Computed values

Task: estimate the DFT-r2SCAN result for Li2Ag4As2TeS7 (space group Pm).
Answer: crystallographic density Dx 4.27 g/cm^3 and cohesion energy 3.08 eV per atom

Task: estimate the r2SCAN+rVV10 result for Na2SnGeI3Br3 (space group P21/m).
Answer: crystallographic density Dx 4.29 g/cm^3, formation energy with respect to competing phases 57 meV atom⁻¹ and cohesion energy 2.82 eV per atom

Task: estimate the r2SCAN+rVV10 result for HgSe3 (space group C2).
Answer: crystallographic density Dx 6.88 g/cm^3, formation energy with respect to competing phases 34 meV atom⁻¹ and cohesion energy 2.31 eV per atom

Q: What does DFT-r2SCAN give for Al3CoO6 (space group R3)?
A: The crystallographic density Dx is 4.61 g/cm^3, the formation energy with respect to competing phases is 24 meV atom⁻¹ and the cohesion energy is 6.03 eV per atom.

Q: What does r2SCAN+rVV10 give for Sb2Sn (space group P-3m1)?
A: The crystallographic density Dx is 7.02 g/cm^3, the formation energy with respect to competing phases is 44 meV atom⁻¹, the cohesion energy is 2.98 eV per atom and the density of states at the Fermi level is 0.50 per eV per atom.

Q: What does DFT-r2SCAN give for Ge2N2O (space group P-62m)?
A: The crystallographic density Dx is 3.68 g/cm^3, the formation energy with respect to competing phases is 53 meV atom⁻¹ and the cohesion energy is 4.64 eV per atom.

Q: What does DFT-r2SCAN give for Be3O5Si (space group P-1)?
A: The crystallographic density Dx is 2.70 g/cm^3, the formation energy with respect to competing phases is 68 meV atom⁻¹ and the cohesion energy is 6.28 eV per atom.

Q: What does DFT-r2SCAN give for perovskite O3ScSm?
A: The crystallographic density Dx is 6.37 g/cm^3 and the formation energy with respect to competing phases is -24 meV atom⁻¹.

Task: estimate the DFT-r2SCAN result for rutile-type IrO2.
Answer: crystallographic density Dx 11.70 g/cm^3, formation energy with respect to competing phases -246 meV atom⁻¹, cohesion energy 5.22 eV per atom and density of states at the Fermi level 0.47 per eV per atom
Experimentally, IrO2 (P42/mnm) has a density of 11.66 g/cm³ (tetragonal) and a cohesive energy of 4.6736 eV per atom (tetragonal, 0 K).

Task: estimate the DFT-r2SCAN result for Au2SnTb2 (space group P4/mbm).
Answer: crystallographic density Dx 11.76 g/cm^3, formation energy with respect to competing phases 41 meV atom⁻¹ and density of states at the Fermi level 0.39 per eV per atom

Task: estimate the DFT-r2SCAN result for Ir3OTa5 (space group P63/mcm).
Answer: crystallographic density Dx 18.13 g/cm^3, formation energy with respect to competing phases 59 meV atom⁻¹, cohesion energy 8.04 eV per atom and density of states at the Fermi level 0.69 per eV per atom

Q: What does DFT-r2SCAN give for InLaP2S6 (space group P21)?
A: The crystallographic density Dx is 3.41 g/cm^3, the formation energy with respect to competing phases is 65 meV atom⁻¹ and the cohesion energy is 4.03 eV per atom.

Q: What does r2SCAN+U give for AgMnO5V (space group Pbam)?
A: The crystallographic density Dx is 5.45 g/cm^3 and the formation energy with respect to competing phases is 62 meV atom⁻¹.

Task: estimate the DFT-r2SCAN result for TaAlSi (space group Fdd2).
Answer: crystallographic density Dx 8.51 g/cm^3, formation energy with respect to competing phases 69 meV atom⁻¹, cohesion energy 5.78 eV per atom and density of states at the Fermi level 0.29 per eV per atom

Task: estimate the DFT-r2SCAN result for ordered MgSe0.5S0.5 (space group I-42d).
Answer: crystallographic density Dx 2.71 g/cm^3, formation energy with respect to competing phases 22 meV atom⁻¹ and cohesion energy 3.78 eV per atom

Q: What does DFT-r2SCAN give for AgAuNa2Se2 (space group C2/m)?
A: The crystallographic density Dx is 5.29 g/cm^3, the formation energy with respect to competing phases is 37 meV atom⁻¹ and the cohesion energy is 2.95 eV per atom.

Q: What does DFT-r2SCAN give for Ag2CdGeTe4 (space group I-4)?
A: The crystallographic density Dx is 5.85 g/cm^3, the formation energy with respect to competing phases is -5 meV atom⁻¹ and the cohesion energy is 2.69 eV per atom.

Task: estimate the DFT-r2SCAN result for Cd2ZnI6 (space group Ccce).
Answer: crystallographic density Dx 4.66 g/cm^3, formation energy with respect to competing phases 3 meV atom⁻¹ and cohesion energy 1.96 eV per atom

Q: What does DFT-r2SCAN give for NO5Sc6 (space group P4/mmm)?
A: The crystallographic density Dx is 4.56 g/cm^3, the formation energy with respect to competing phases is 66 meV atom⁻¹, the cohesion energy is 6.60 eV per atom and the density of states at the Fermi level is 0.35 per eV per atom.

Q: What does DFT-r2SCAN give for Zn2Ga2O5 (space group Imm2)?
A: The crystallographic density Dx is 5.01 g/cm^3, the formation energy with respect to competing phases is 141 meV atom⁻¹ and the cohesion energy is 4.32 eV per atom.

Q: What does DFT-r2SCAN give for BCuO2 (space group I-4m2)?
A: The crystallographic density Dx is 5.21 g/cm^3, the formation energy with respect to competing phases is 178 meV atom⁻¹ and the cohesion energy is 5.59 eV per atom.

Task: estimate the DFT-r2SCAN result for AsO4Sc (space group Cmmm).
Answer: crystallographic density Dx 4.82 g/cm^3 and cohesion energy 5.36 eV per atom

Task: estimate the DFT-r2SCAN result for DyLaO5S2Ti2 (space group C2/m).
Answer: crystallographic density Dx 5.26 g/cm^3 and formation energy with respect to competing phases 2 meV atom⁻¹

Task: estimate the DFT-r2SCAN result for Al2O5Ti (space group Pnnm).
Answer: crystallographic density Dx 3.22 g/cm^3, formation energy with respect to competing phases 69 meV atom⁻¹ and cohesion energy 6.50 eV per atom
When Al2O5Ti (Cmcm) is measured, the density is 3.77 g/cm³ (theoretical density).

Q: What does DFT-r2SCAN give for Ba3C2Si4 (space group Ibam)?
A: The crystallographic density Dx is 3.77 g/cm^3 and the cohesion energy is 4.80 eV per atom.

Q: What does DFT-r2SCAN give for Bi2O3 (space group P-421c)?
A: The crystallographic density Dx is 8.90 g/cm^3, the formation energy with respect to competing phases is 8 meV atom⁻¹ and the cohesion energy is 3.89 eV per atom.
Measurements on it find a density of 9.14 g/cm³ (β, tetragonal). Measurements on Bi2O3 (P21/c) find a cohesive energy of 1735.6 kJ/mol (298 K, standard enthalpy of atomisation).

Q: What does DFT-r2SCAN give for Sc3Ru3RhSn (space group R-3m)?
A: The crystallographic density Dx is 8.45 g/cm^3, the formation energy with respect to competing phases is -20 meV atom⁻¹, the cohesion energy is 5.67 eV per atom and the density of states at the Fermi level is 0.35 per eV per atom.

Task: estimate the DFT-r2SCAN result for Ca2FN4NaZn4 (space group P21/m).
Answer: crystallographic density Dx 4.85 g/cm^3, formation energy with respect to competing phases 42 meV atom⁻¹ and cohesion energy 3.50 eV per atom

Task: estimate the DFT-r2SCAN result for AsNi10O16Si2 (space group R-3m).
Answer: crystallographic density Dx 5.85 g/cm^3, cohesion energy 5.12 eV per atom and density of states at the Fermi level 0.374 per eV per atom

Task: estimate the r2SCAN+rVV10 result for chalcopyrite As2CdSn.
Answer: crystallographic density Dx 5.65 g/cm^3, formation energy with respect to competing phases -52 meV atom⁻¹, cohesion energy 2.91 eV per atom and density of states at the Fermi level 0.00 per eV per atom
Experiment gives it a density of 5.71 g/cm³ (chalcopyrite, 298 K).

Q: What does DFT-r2SCAN give for ordered Sc2Hf0.5Ti0.5N3 (space group C2/m)?
A: The crystallographic density Dx is 6.15 g/cm^3, the formation energy with respect to competing phases is 22 meV atom⁻¹, the cohesion energy is 6.79 eV per atom and the density of states at the Fermi level is 0.22 per eV per atom.

Q: What does DFT-r2SCAN give for Cu5SiZn (space group P4/mmm)?
A: The crystallographic density Dx is 7.64 g/cm^3, the formation energy with respect to competing phases is 81 meV atom⁻¹, the cohesion energy is 3.67 eV per atom and the density of states at the Fermi level is 0.27 per eV per atom.